PdTiSi₂ (space group P2₁/m) by DFT (PBEsol) -> D(E) averaged from about 0.2 eV below to about 0.2 eV above EF 0.334 states/eV per atom
GaAgSeTe (space group P4mm) by SCAN -> D(E) averaged from about 0.2 eV below to about 0.2 eV above EF 0.381 states/eV per atom, mean Fermi speed 6.831 10⁵ m/s
WC-type CrC (space group P-6m2), -3% biaxial strain in the (0001) plane, other dimensions held by DFT (PBE) -> D(E) averaged from about 0.2 eV below to about 0.2 eV above EF 0.297 states/eV per atom, mean Fermi speed 3.948 10⁵ m/s, E(ε) − E(0) 38.25 meV per atom, mean in-plane stress (negative in compression) -26.51 GPa
titanium(II) selenide (space group P6₃/mmc), -1.2% isotropic strain within the (0001) plane by DFT (PBEsol) -> D(E) averaged from about 0.2 eV below to about 0.2 eV above EF 0.506 states/eV per atom, E(ε) − E(0) 2.640 meV per atom, mean in-plane stress (negative in compression) -2.407 GPa
GaBPAs (space group P3m1), -2.4% biaxial strain in the (0001) plane by r2SCAN meta-GGA -> D(E) averaged from about 0.2 eV below to about 0.2 eV above EF 0.074 states/eV per atom, E(ε) − E(0) 14.88 meV per atom, mean in-plane stress (negative in compression) -5.954 GPa
TaHfWC3 (space group Imm2) by DFT (PBE) -> D(E) averaged from about 0.2 eV below to about 0.2 eV above EF 0.342 states/eV per atom, direction-averaged Drude plasma frequency 6.263 eV, direction-averaged ρλ 9.147 10⁻¹⁶ Ω m²
C15 Zn₂Zr (space group Fd3̄m) by DFT (PBEsol) -> D(E) averaged from about 0.2 eV below to about 0.2 eV above EF 1.232 states/eV per atom
PbCdCe₃Ca₃ (space group R3̄m) by DFT (PBEsol) -> D(E) averaged from about 0.2 eV below to about 0.2 eV above EF 2.655 states/eV per atom, DOS spin polarization near EF 53.45 %, largest local magnetic moment (spin contribution) 0.819 Bohr magnetons
LiSi (space group Immm) by AM05 -> D(E) averaged from about 0.2 eV below to about 0.2 eV above EF 0.188 states/eV per atom, mean Fermi speed 6.532 10⁵ m/s
Al₂Ti (space group Cmmm), uniaxial strain ∥ [100]: +2.4%, transverse dimensions constant by DFT (PBE) -> D(E) averaged from about 0.2 eV below to about 0.2 eV above EF 0.474 states/eV per atom, E(ε) − E(0) 5.511 meV per atom, applied uniaxial stress (σ > 0 for tension) 4.534 GPa
LaAg₄Ba (space group F4̄3m), in the BaMg₄La lattice by DFT (PBEsol) -> D(E) averaged from about 0.2 eV below to about 0.2 eV above EF 0.894 states/eV per atom
TiTa (space group Cmmm) by SCAN -> D(E) averaged from about 0.2 eV below to about 0.2 eV above EF 1.623 states/eV per atom, mean Fermi speed 3.843 10⁵ m/s
TiZrMoSi6 (space group P2) by WC -> D(E) averaged from about 0.2 eV below to about 0.2 eV above EF 0.270 states/eV per atom
MoVS4 (space group P-6m2), +2% uniaxial strain along [1-100], other dimensions held by PBE+D3(BJ) -> D(E) averaged from about 0.2 eV below to about 0.2 eV above EF 0.301 states/eV per atom, DOS spin polarization near EF -43.08 %, largest local magnetic moment (spin contribution) 0.723 Bohr magnetons, E(ε) − E(0) 4.094 meV per atom, applied uniaxial stress (σ > 0 for tension) 3.977 GPa
Bi₃Au (space group P4/mmm) by DFT (PBE) -> D(E) averaged from about 0.2 eV below to about 0.2 eV above EF 0.471 states/eV per atom
purple plague (AuAl₂) (space group Fm3̄m) by DFT-LDA -> D(E) averaged from about 0.2 eV below to about 0.2 eV above EF 0.302 states/eV per atom, mean Fermi speed 10.95 10⁵ m/s
WSe3 (space group P4/nmm) by DFT (PBE) (remark: doubtful) -> D(E) averaged from about 0.2 eV below to about 0.2 eV above EF 0.216 states/eV per atom
MoNb (space group Cmmm), 16 GPa by DFT (PBE) -> D(E) averaged from about 0.2 eV below to about 0.2 eV above EF 0.577 states/eV per atom, mean Fermi speed 8.291 10⁵ m/s
IrPtGe₂ (space group Pmc2₁), -0.8% isotropic strain within the (001) plane by DFT (PBEsol) -> D(E) averaged from about 0.2 eV below to about 0.2 eV above EF 0.162 states/eV per atom, E(ε) − E(0) 1.932 meV per atom, mean in-plane stress (negative in compression) -2.350 GPa
MoTaS₂Te₂ (space group P6̄m2) by DFT-LDA -> D(E) averaged from about 0.2 eV below to about 0.2 eV above EF 0.584 states/eV per atom
Ru₂W (space group Fd3̄m), in the TaRu₂ lattice by WC -> D(E) averaged from about 0.2 eV below to about 0.2 eV above EF 1.392 states/eV per atom
Ru₆GeAs (space group R3̄m) by DFT (PBE) -> D(E) averaged from about 0.2 eV below to about 0.2 eV above EF 1.166 states/eV per atom
WHfN₂ (space group P6̄m2), in the VWN₂ lattice by SCAN -> D(E) averaged from about 0.2 eV below to about 0.2 eV above EF 0.189 states/eV per atom, mean Fermi speed 3.178 10⁵ m/s
TiRe (space group Cmmm) by DFT (PBE) -> D(E) averaged from about 0.2 eV below to about 0.2 eV above EF 0.991 states/eV per atom, mean Fermi speed 4.489 10⁵ m/s
Cu₂NiCo (space group P3m1), (0001) in-plane biaxial strain of -3%, no out-of-plane cell relaxation by DFT-LDA -> D(E) averaged from about 0.2 eV below to about 0.2 eV above EF 0.875 states/eV per atom, mean Fermi speed 3.292 10⁵ m/s, DOS spin polarization near EF -61.87 %, largest local magnetic moment (spin contribution) 1.625 Bohr magnetons
AgCu₂F₄ (space group Cmmm) by DFT (PBE) -> D(E) averaged from about 0.2 eV below to about 0.2 eV above EF 0.511 states/eV per atom, DOS spin polarization near EF -96.82 %, largest local magnetic moment (spin contribution) 0.392 Bohr magnetons
NbWS4 (space group Cm), +1.2% biaxial strain in the (100) plane by DFT (PBEsol) -> D(E) averaged from about 0.2 eV below to about 0.2 eV above EF 0.440 states/eV per atom
AlCrNbC (space group P6̄m2) by r2SCAN meta-GGA -> D(E) averaged from about 0.2 eV below to about 0.2 eV above EF 0.600 states/eV per atom
Sn₂Cu₃Ni₃ (space group R3̄m) by DFT (PBEsol) -> D(E) averaged from about 0.2 eV below to about 0.2 eV above EF 0.436 states/eV per atom
Au3In3N2P2 (space group P4mm) by r2SCAN meta-GGA -> D(E) averaged from about 0.2 eV below to about 0.2 eV above EF 0.246 states/eV per atom
V₂CaBaO₆ (space group P4/mmm) by DFT (PBE) -> D(E) averaged from about 0.2 eV below to about 0.2 eV above EF 0.335 states/eV per atom, DOS spin polarization near EF 10.04 %
NbBiBa₂O₆ (space group P4/mmm) by AM05 -> D(E) averaged from about 0.2 eV below to about 0.2 eV above EF 0.113 states/eV per atom